Task: estimate the rev-vdW-DF2 result for PtPS (#198).
Answer: DOS within ~0.4 eV of EF 0.489 states/eV per atom